LaPt$_4$CuGa$_2$ (R$\bar{3}$m, #166), (11$\bar{2}$0)-oriented surface, thickness t = 4.2 Å; BEEF-vdW (remark: doubtful: it includes the strain energy of another functional's geometry); γ$_{surf}$ 1.13 J m⁻²
Pt$_5$Au (P4/mmm, #123), (110)-oriented surface, thickness t = 3.9 Å; PET-OMAD-S (machine-learned potential); γ$_{surf}$ 1.97 J m⁻²
RuCoNi (C2/m, #12), (100)-oriented surface, thickness t = 20.9 Å; SOGGA (remark: doubtful: it includes the strain energy of another functional's geometry); γ$_{surf}$ 2.80 J m⁻²
InMnVF$_6$ (P312, #149), (11$\bar{2}$0)-oriented surface, thickness t = 11.0 Å; r2SCAN meta-GGA; γ$_{surf}$ 0.31 J m⁻²
BaSn5Te6 (C2/m), (010) surface, 20.4 Å film; HSE06 hybrid DFT (remark: doubtful: it includes the strain energy of another functional's geometry); γ$_{surf}$ 0.31 J m⁻²
TiPd (P4/mmm, #123), (110)-oriented surface, thickness t = 15.8 Å; HSE06 hybrid DFT (remark: doubtful: it includes the strain energy of another functional's geometry); γ$_{surf}$ 1.99 J m⁻²
Mn$_2$TiS$_4$ (C2/m, #12), (010)-oriented surface, thickness t = 8.2 Å; r2SCAN meta-GGA (remark: doubtful: it includes the strain energy of another functional's geometry); γ$_{surf}$ 0.42 J m⁻²
Li2ZrO3 (Cmmm), (100) surface, 4.2 Å film; r2SCAN meta-GGA; γ$_{surf}$ 0.82 J m⁻²
Hf$_2$CN$_4$ (P$\bar{3}$m1, #164), (11$\bar{2}$0)-oriented surface, thickness t = 7.0 Å; SevenNet-0 (machine-learned potential); γ$_{surf}$ 1.17 J m⁻²
Mg$_3$MoN$_4$ (C2/m, #12), (110)-oriented surface, thickness t = 11.2 Å; DFT-LDA (remark: doubtful: it includes the strain energy of another functional's geometry); γ$_{surf}$ 1.92 J m⁻²
CuIrS$_2$ (R$\bar{3}$m, #166), (11$\bar{2}$0)-oriented surface, thickness t = 10.7 Å; GGA-PBEsol; γ$_{surf}$ 1.07 J m⁻²
Mg$_3$Y$_3$Rh$_2$Zn (P$\bar{6}$2m, #189), (10$\bar{1}$0)-oriented surface, thickness t = 12.8 Å; WC (remark: doubtful: it includes the strain energy of another functional's geometry); γ$_{surf}$ 1.40 J m⁻²
Ba2In6Sn (P-3m1), (11-20) surface, 13.5 Å film; GGA-PBEsol; γ$_{surf}$ 0.57 J m⁻²
Pb5S3Se2 (I4/mmm), (110) surface, 12.0 Å film; r2SCAN meta-GGA; γ$_{surf}$ 0.18 J m⁻²
HgTl$_2$SnI$_4$ (C2/m, #12), (010)-oriented surface, thickness t = 11.6 Å; MACE-MPA-0 (machine-learned potential); γ$_{surf}$ 0.12 J m⁻²
LaScAgGa (F$\bar{4}$3m, #216), (110)-oriented surface, thickness t = 5.1 Å; GGA-PBEsol; γ$_{surf}$ 0.95 J m⁻²